Calculated properties

We ran ωB97M-V/SMD//B3LYP-D4 with no outer waters on the aqueous species AsO<sub>2</sub>(H<sub>3</sub>SiO<sub>4</sub>)<sub>2</sub>⁻ (tetrahedral, singlet, ligand bound by 2 O, protonated at O ×6; ligand, in any protonation state: silicate) and found that its highest occupied orbital eigenvalue ε<sub>H</sub> is -10.672 eV, its LUMO energy (may be a diffuse state) is 0.483 eV, its continuum-model energy of solvation is -303.5 kJ mol⁻¹ and its μ (center-of-mass origin) is 10.36 D.

When the monocation [VO(H<sub>2</sub>PO<sub>4</sub>)(H<sub>3</sub>PO<sub>4</sub>)(OH)(H<sub>2</sub>O)<sub>2</sub>]⁺ in water solution (distorted octahedral, singlet, ligand bound by 2 phosphoryl O, protonated at phosphoryl O ×5; ligand, in any protonation state: phosphate) is calculated with ωB97M-V/SMD//B3LYP-D4 with no outer waters, the highest occupied orbital eigenvalue ε<sub>H</sub> is -11.517 eV, the LUMO energy (may be a diffuse state) is -1.671 eV, the continuum-model energy of solvation is -347.6 kJ mol⁻¹ and the μ (center-of-mass origin) is 13.99 D.

We ran ωB97M-V/SMD//B3LYP-D4 with no outer waters on the monocation [Ni(C<sub>2</sub>H<sub>2</sub>N<sub>3</sub>)(C<sub>2</sub>H<sub>3</sub>N<sub>3</sub>)(H<sub>2</sub>O)<sub>4</sub>]⁺ in water solution (octahedral, triplet, ligand bound by 2 ring N, protonated at ring N; ligand, in any protonation state: 1,2,4-triazole) and found that its highest occupied orbital eigenvalue ε<sub>H</sub> is -9.411 eV, its LUMO energy (may be a diffuse state) is 0.603 eV, its continuum-model energy of solvation is -320.5 kJ mol⁻¹ and its μ (center-of-mass origin) is 13.30 D.

When the [Pd(C<sub>2</sub>H<sub>4</sub>NO<sub>2</sub>)<sub>2</sub>] species in an aqueous medium (square planar, singlet, ligand bound by 2 amine N and 2 carboxyl O; ligand, in any protonation state: glycinate) is calculated with ωB97M-V/SMD//B3LYP-D4 with no outer waters, the highest occupied orbital eigenvalue ε<sub>H</sub> is -9.787 eV, the LUMO energy (may be a diffuse state) is 0.402 eV, the continuum-model energy of solvation is -151.7 kJ mol⁻¹ and the magnitude of the dipole moment is 0.00 D.

We ran ωB97M-V/SMD//B3LYP-D4 with no outer waters on the [Ga(C<sub>9</sub>H<sub>6</sub>NO)(H<sub>2</sub>O)<sub>4</sub>]2+ cation in aqueous media (octahedral, singlet, ligand bound by 1 phenolic O and 1 ring N; ligand, in any protonation state: 8-hydroxyquinolinate) and found that its highest occupied orbital eigenvalue ε<sub>H</sub> is -8.248 eV, its LUMO energy (may be a diffuse state) is -0.234 eV, its continuum-model energy of solvation is -891.9 kJ mol⁻¹ and its μ (center-of-mass origin) is 20.04 D.

We ran ωB97M-V/SMD//B3LYP-D4 with no outer waters on [TaO(HPO<sub>4</sub>)(OH)<sub>3</sub>(H<sub>2</sub>O)]2− in water (distorted octahedral, singlet, ligand bound by 1 phosphoryl O, protonated at phosphoryl O; ligand, in any protonation state: phosphate) and found that its highest occupied orbital eigenvalue ε<sub>H</sub> is -9.755 eV, its LUMO energy (may be a diffuse state) is 0.847 eV, its continuum-model energy of solvation is -865.1 kJ mol⁻¹ and its μ (center-of-mass origin) is 16.74 D.

When aqueous [Ag(C2H3O2)2]⁻ (linear, singlet, ligand bound by 2 carboxyl O; ligand, in any protonation state: acetate) is calculated with ωB97M-V/SMD//B3LYP-D4 with no outer waters, the highest occupied orbital eigenvalue ε<sub>H</sub> is -9.221 eV, the LUMO energy (may be a diffuse state) is 0.811 eV, the continuum-model energy of solvation is -235.8 kJ mol⁻¹ and the μ (center-of-mass origin) is 0.84 D.

We ran ωB97M-V/SMD//B3LYP-D4 with no outer waters on [Ti(C<sub>4</sub>H<sub>3</sub>O<sub>5</sub>)(OH)<sub>3</sub>]2− in water (distorted octahedral, singlet, ligand bound by 1 alcohol O and 2 carboxyl O; ligand, in any protonation state: L-malate) and found that its highest occupied orbital eigenvalue ε<sub>H</sub> is -9.321 eV, its LUMO energy (may be a diffuse state) is 0.876 eV, its continuum-model energy of solvation is -799.6 kJ mol⁻¹ and its μ (center-of-mass origin) is 6.14 D.

When the monocation [Cr(C<sub>2</sub>H<sub>3</sub>O<sub>2</sub>)(OH)(H<sub>2</sub>O)<sub>4</sub>]⁺ in water solution (octahedral, quartet, ligand bound by 1 carboxyl O; ligand, in any protonation state: acetate) is calculated with ωB97M-V/SMD//B3LYP-D4 with no outer waters, the highest occupied orbital eigenvalue ε<sub>H</sub> is -10.100 eV, the LUMO energy (may be a diffuse state) is 0.480 eV, the continuum-model energy of solvation is -338.0 kJ mol⁻¹ and the μ (center-of-mass origin) is 10.02 D.

When the [ScCl(H<sub>2</sub>O)<sub>5</sub>]2+ cation in aqueous media (octahedral, S = 0) is calculated with ωB97M-V/SMD//B3LYP-D4 with no outer waters, the highest occupied orbital eigenvalue ε<sub>H</sub> is -10.854 eV, the LUMO energy (may be a diffuse state) is 0.290 eV, the continuum-model energy of solvation is -980.6 kJ mol⁻¹ and the μ (center-of-mass origin) is 17.03 D.

When the aqueous species NiCl<sub>4</sub>(H<sub>2</sub>O)<sub>2</sub>⁻ (octahedral, spin multiplicity 2) is calculated with ωB97M-V/SMD//B3LYP-D4 with no outer waters, the highest occupied orbital eigenvalue ε<sub>H</sub> is -9.240 eV, the LUMO energy (may be a diffuse state) is -3.019 eV, the continuum-model energy of solvation is -239.8 kJ mol⁻¹ and the μ (center-of-mass origin) is 2.85 D.

When the [Hf(H<sub>2</sub>PO<sub>4</sub>)<sub>2</sub>(H<sub>2</sub>O)<sub>6</sub>]2+ cation in aqueous media (dodecahedral, singlet, ligand bound by 2 phosphoryl O, protonated at phosphoryl O ×4; ligand, in any protonation state: phosphate) is calculated with ωB97M-V/SMD//B3LYP-D4 with no outer waters, the highest occupied orbital eigenvalue ε<sub>H</sub> is -11.064 eV, the LUMO energy (may be a diffuse state) is 0.275 eV, the continuum-model energy of solvation is -1159.5 kJ mol⁻¹ and the μ (center-of-mass origin) is 37.48 D.